DFT results

HSE06 hybrid DFT gives K2ZnGeSe4 (P4/nbm) (on the lattice of Rb2ZnGeSe4) a calculated lowest direct bandgap of 2.454 eV.
HSEsol+SOC gives SnIn<sub>2</sub>Pt<sub>4</sub>Ca (R-3m) a DOS near E<sub>F</sub> (about ±0.2 eV) of 0.305 states/eV per atom.
TPSS predicts that B2 TiNi (P = 4 GPa) has an optical reflectivity at a wavelength of 589 nm of 34.33 %, a refractive index n (λ = 589 nm) of 3.141, an optical constant k at λ = 589 nm of 1.408, a refractive index n (λ = 193 nm) of 0.819 and an optical constant k at λ = 193 nm of 1.927.
DFT (PBEsol) predicts that Sn<sub>2</sub>Al<sub>4</sub>NiY (R-3m) has an enthalpy of formation of -0.36 eV per atom.
PET-OMAD-S (machine-learned potential) predicts that TaTi<sub>5</sub> (P-62m) has a V/N of 16.9 Å3/atom.
MACE-MPA-0 (machine-learned potential) predicts that AlNb<sub>2</sub>N (P6<sub>3</sub>/mmc) ((10-10)-plane biaxial strain: +2.4%, cell clamped out of plane) has a strain energy of 18.56 meV atom⁻¹ and an average in-plane stress (σ<sub>xx</sub> + σ<sub>yy</sub>)/2 (tensile > 0) of 8.459 GPa.
r2SCAN meta-GGA predicts that V<sub>2</sub>Ti<sub>2</sub>C<sub>3</sub> (R3m) (under biaxial strain of +1% in the (0001) plane) has an out-of-plane strain ε<sub>⊥</sub> for the (0001) orientation of -0.577 %.
TASK predicts that Ba3As2O8 (R-3m) (on the lattice of Ba3Nb2O8) has a hole effective mass (harmonic mean over directions) of 2.877 mₑ.
DFT-LDA gives AgPd<sub>3</sub>AuNi (P-6m2) a magnetic moment per atom of 0.17 μB per atom.
HSEsol gives AlHfMg<sub>2</sub> (P4/mmm) a DOS near E<sub>F</sub> (about ±0.2 eV) of 0.323 states/eV per atom and a mean Fermi speed of 6.676 10⁵ m/s.
HSE06 hybrid DFT gives Li<sub>3</sub>Mg<sub>4</sub>Ge (R-3m) (keeping the Mg<sub>4</sub>Ag<sub>3</sub>Ge lattice) a calculated band gap of 0.00 eV.
DFT (PBEsol) predicts that In7GaSb8 (P-4m2) (+1.6% uniaxial strain along [110]) has a strain energy of 0.926 meV atom⁻¹ and a uniaxial stress (tension positive) of 0.604 GPa.
r2SCAN meta-GGA gives AlCuSTe (I2<sub>1</sub>2<sub>1</sub>2<sub>1</sub>) a m<sub>e</sub>* of 0.25 mₑ.
DFT (PBEsol) predicts that MgBa<sub>2</sub>Se<sub>2</sub>F<sub>2</sub> (P-4m2) (remark: doubtful) has a hole effective mass (harmonic mean over directions) of 1.033 mₑ.
DFT (PBEsol) predicts that ZnMo<sub>8</sub> (I4/mmm) has a ρ of 10.12 g/cm^3, a mean nearest-neighbour (NN) spacing of 2.677 angstrom, an a-axis lattice constant of 9.356 angstrom, a lattice constant c of 3.123 angstrom and an avg. NN distance at the Mo site (14 neighbors) of 2.881 angstrom.
DFT (PBEsol) gives Al<sub>8</sub>Ga<sub>2</sub>P<sub>4</sub>Sb<sub>5</sub>As (C2) (under biaxial strain of +2% in the (001) plane) a m<sub>e</sub>* of 0.14 mₑ.
MACE-MPA-0 (machine-learned potential) gives Fe2Pd8Pt (C2/m) an arithmetic mean of the Voigt and Reuss shear moduli of 62.15 GPa, a VRH-averaged elastic modulus E of 166.3 GPa, a Poisson's ratio (Voigt–Reuss–Hill average) of 0.338, a longitudinal acoustic velocity (polycrystalline average) of 4.656 km s⁻¹, a polycrystalline transverse sound velocity of 2.304 km s⁻¹ and a Θ<sub>D</sub> (elastic) of 312.7 K.
EAM (force field) predicts that CuPd<sub>3</sub>Co<sub>4</sub> (Immm) has a K<sub>0</sub> of 170 GPa.
LAK predicts that RbSbV2O6 (I-42m) (at 9 GPa) has a DOS near E<sub>F</sub> (about ±0.2 eV) of 0.326 states/eV per atom, a spin polarization near E<sub>F</sub> of 100 % and a largest atomic spin magnetic moment of 1.088 μB.
r2SCAN meta-GGA predicts that Sn<sub>3</sub>Ni<sub>2</sub> (P-3m1) has a ρ of 8.312 g/cm^3, a mean nearest-neighbour (NN) spacing of 2.640 angstrom, an a-axis lattice constant of 4.266 angstrom, a lattice constant c of 6.003 angstrom and an average first-shell bond length around the Sn site of 2.927 angstrom.
BLYP gives RhAuO<sub>2</sub> (R-3m) (+3.6% shear, axes [1-100] and [0001]) (remark: doubtful) a hole effective mass (harmonic mean over directions) of 2.134 mₑ.
r2SCAN meta-GGA predicts that Mg2TlAl2 (P2/m) (remark: doubtful) has a DOS near E<sub>F</sub> (about ±0.2 eV) of 0.325 states/eV per atom.
WC predicts that ZnHgMg<sub>2</sub>Te<sub>4</sub> (P3m1) has a V/N of 32.3 Å3/atom.
r2SCAN+D3(BJ) gives Ag<sub>2</sub>CsPS<sub>4</sub> (I-42m) an enthalpy of formation of -0.62 eV per atom.
rigid-ion Morse (force field) gives ordered Sn<sub>0.25</sub>Ge<sub>0.75</sub>O<sub>2</sub> (C2/m) a V/N of 10.0 Å3/atom.
MACE-MPA-0 (machine-learned potential) gives ZrCuAl (Imma) a V/N of 16.3 Å3/atom.
r2SCAN meta-GGA predicts that Sc3Ti5N8 (R-3m) has an a-axis lattice constant of 6.116 angstrom, a lattice constant c of 15.04 angstrom, a ρ of 4.973 g/cm^3 and a mean nearest-neighbour (NN) spacing of 2.145 angstrom.
PET-OMAD-S (machine-learned potential) predicts that Ru<sub>2</sub>MoNb<sub>3</sub> (P4/mmm) (+0.75% uniaxial deformation along [001]) has a strain energy of 0.667 meV atom⁻¹ and a uniaxial stress (tension positive) of 1.818 GPa.
DFT (PBEsol) predicts that dilithium metasilicate (Cmc2<sub>1</sub>) (remark: without LO-TO splitting) has a top zone-centre optical mode of 1013 cm⁻¹.
B3LYP gives InB<sub>3</sub>N<sub>4</sub> (Cm) a calculated band gap of 1.88 eV.
HSE06 hybrid DFT predicts that Cr<sub>2</sub>Cu<sub>2</sub>Sr<sub>2</sub>TeS<sub>5</sub> (Pm) has a calculated band gap of 1.23 eV.
DFT (PBEsol) gives Mn3Fe2Ni2 (R3m) a DOS near E<sub>F</sub> (about ±0.2 eV) of 1.566 states/eV per atom.